threefold-coordinated Si atom with one dangling bond and three O neighbours, near the interface between SiO2 and Si0.5Ge0.5(001) strained to the Si lattice, 3.6 Å into the amorphous SiO2 from interface 2, total charge 0, reaction: Si• + HF → Si-F + H by r2SCAN+rVV10 (remark: one path at one site in one model; the released atom ends up bonded, not free; not checked against measurements) → initial-state energy on the reaction path, measured from the bare neutral dangling bond and isolated HF -0.58 eV, ΔE of reaction, isolated reactants to isolated products -1.10 eV
the gas-phase ion-pair formation e⁻ + OF2 → OF⁺ + F⁻ + e⁻ by B2GP-PLYP-D3(BJ)//ωB97X-D3(BJ) (remark: not checked against measurements) → 0 K thermochemical limit for the reaction 10.80 eV
Sn-substituted InGaZnO4 (R3m, 25% of the In sublattice, 3.1×10²¹ cm⁻³), Ga/Zn layer-ordered crystal, periodic neutral dopants, pristine r2SCAN cell, no SOC by TASK on r2SCAN geometries (remark: not checked against measurements) → number of delocalised electrons contributed per dopant 1
zinc-blende ZnSe, iron interstitial (Fe_i) by r2SCAN with HSE06 band edges (remark: a lower state may be missing) → ZPL energy for electron capture by the +2 charge state 1.47 eV, relaxation energy for electron capture in charge state +2 0.45 eV, PL band width W(300 K) for electron capture by the +2 state 0.37 eV
slab model of the orthorhombic Pca21 Hf0.5Zr0.5O2 (100) surface (free-standing, 8 cation layers), clean slab, c as the polar axis, Hf layers alternating with Zr layers by HSE06 on r2SCAN+rVV10 geometries (remark: not checked against measurements; the k-mesh can miss a band edge) → ionization potential of the positively poled surface 8.01 eV, ionisation energy I of the surface with negative bound charge 8.31 eV, electron affinity of the positive polar surface 3.11 eV, E_vac − E_CBM at the negative polar face 3.41 eV, theoretical band-gap energy (counting any surface states) 4.9 eV
bixbyite In2O3, hafnium–vacancy defect pair (Hf_In–V_In), charge -2, on the In site with 6 O at 2.18 Å and the In site with 6 O at 2.13 to 2.23 Å, atom: Hf with 6 O at 1.97 to 2.24 Å, part of the defect by DFT (r2SCAN) → ground-state q_Bader(Hf) 2.60 e
Al(CH3)2Br* → Al(CH3)Br* + CH3* on Al-terminated Al3Ta(110) by harmonic transition-state theory on optB88-vdW//rev-vdW-DF2 (remark: the same calculation in rev-vdW-DF2 missed its lab check on barriers; no saddle was found on the path) → lg(k_fwd/s⁻¹) at 200 °C 12.2, lg(k_fwd/s⁻¹) at 300 °C 12.7, lg(k_fwd/s⁻¹) at 400 °C 13.0, 300 °C reverse rate constant per site at unit coverages, log10(k/s⁻¹) 13.1, base-10 logarithm of the reactive sticking coefficient at 300 °C 0.0
chlorine substituting for oxygen in amorphous indium gallium zinc oxide (In:Ga:Zn = 1:3:6), n-type limit (EF at the CBM), chemical potentials set by ½Cl2 and ½O2, original first shell of the O site: Ga at 1.82 Å, Zn at 1.87 and 1.94 Å by HISS (remark: a learned potential made the glass; not checked against measurements; one site in one model; the ion has left its site, so it's more like an interstitial near a neutral vacancy) → charged-state formation energy (q = -1) 2.11 eV